{"formula": "TaW3Se5Te3", "sg": "P3m1", "xc": "rVV10", "heat of formation [eV/atom]": -0.1}
{"formula": "ordered MgW0.5Mo0.5N2", "sg": "P-6m2", "xc": "AM05", "heat of formation [eV/atom]": -1.2}
{"formula": "AuOF", "sg": "C2/m", "xc": "DFT-HSE06", "remark": "doubtful: it includes the strain energy of another functional's geometry", "heat of formation [eV/atom]": 0.0}
{"formula": "In6AlPSb6", "sg": "Imm2", "xc": "DFT-r2SCAN", "heat of formation [eV/atom]": -0.2}
{"formula": "In3Se", "sg": "R-3m", "xc": "MS1", "remark": "doubtful: it includes the strain energy of another functional's geometry", "heat of formation [eV/atom]": -0.2}
{"formula": "In3Pt4Y2", "sg": "P-3m1", "xc": "SevenNet-l3i5 (machine-learned potential)", "remark": "doubtful: it relaxed to a cell whose proportions differ from the given one's by over 8%", "heat of formation [eV/atom]": -0.8}
{"formula": "Ni2Co3Fe", "sg": "Amm2", "xc": "DFT-HSE06", "remark": "doubtful: it includes the strain energy of another functional's geometry", "heat of formation [eV/atom]": 0.0}
{"formula": "In4Al3Sb2As5", "sg": "R3m", "xc": "DFT-PBEsol", "heat of formation [eV/atom]": -0.2}
{"formula": "Sn4PdCa", "sg": "Cmcm", "xc": "PET-OMat-S (machine-learned potential)", "heat of formation [eV/atom]": -0.4}
{"formula": "Ni3Pt2B2", "sg": "C2/m", "xc": "DFT-r2SCAN", "heat of formation [eV/atom]": -0.2}
{"formula": "Ru4Ti3Mg", "sg": "R-3m", "xc": "DFT-r2SCAN", "heat of formation [eV/atom]": -0.6}
{"formula": "ordered Ba0.5Sr1.5Pb2Bi2S", "sg": "Amm2", "xc": "MS2", "remark": "doubtful: it includes the strain energy of another functional's geometry", "heat of formation [eV/atom]": -0.6}